Simulation summary

the aqueous cleavage of the Si-Ge bond of SiH(GeH3)F-GeH3 (a cluster model of SiGe) by HF2⁻, 3 further explicit waters, etchant at 1 mol/L, associative path by LC-ωPBE-D3(BJ)/SMD//B3LYP-D4 (remark: this method missed its lab check; the change with temperature is unreliable; rough, as its top isn't a saddle; B3LYP-D4 and ωB97M-V disagree, so the saddle may be misplaced; ωB97M-V's barriers for Ge and SiGe are far above those from measured etch rates) → log10 of the Eyring rate per bond in s⁻¹ (80 °C, 1 mol/L of etchant) 0.0
thermal atomic layer deposition of Ru on Ru(0001) from RuO4 and CH3OH, with RuO4 dosed first, doses: 10 Pa for 2 s then 100 Pa for 10 s, with 5 s purges by a mean-field microkinetic model on rev-vdW-DF2 (worse than guessing on published processes) (remark: this model missed its lab check; no growth of Ru, with solid RuO2 favoured; that may be false, as this functional puts deposition too far uphill) → net Ru growth per cycle (100 °C) 0.00 atoms/nm², net Ru growth per cycle (200 °C) 0.00 atoms/nm², net Ru growth per cycle (300 °C) 0.00 atoms/nm², net Ru growth per cycle (400 °C) 0.00 atoms/nm²
amorphous Al2O3 with 7.2 OH per 100 Å² of surface, reaction [C5H7O2]* + Mo(cht)(CO)3 → [C5H7O2]Mo(cht)(CO)2* + CO (Mo(cht)(CO)3 = tricarbonyl(cycloheptatriene)molybdenum) at a full inhibitor layer of acetylacetone (enol) (bound by Hacac + OH* → C5H7O2* + H2O; 3.6 per nm²), less one molecule per cell,, supercell area of 1.11 nm² by ωB97M-V//r2SCAN+rVV10 (remark: not checked against measurements; one patch of a glass that a learned potential made; the slab has a lower form) → reaction energy (from the separated reactants to the adsorbed products) 0.17 eV, reaction energy (from the separated reactants to the separated products) 0.52 eV
ferroelectric Pca2_1 HfO2(001) film sandwiched between N-terminated TaN(111) electrodes under short-circuit conditions, thickness: 8 cation planes, electrodes: TaN (B1) strained to the film, model: abrupt single-domain, P reference: cubic fluorite by TASK on r2SCAN+rVV10 geometries (remark: the same calculation in HSE06 missed its lab check; an electrode reconstructed) → electron barrier (interface that the polarization points away from) 2.10 eV, electron barrier (interface that the polarization points toward) 3.81 eV, hole barrier (interface that the polarization points away from) 3.85 eV, hole barrier (interface that the polarization points toward) 2.14 eV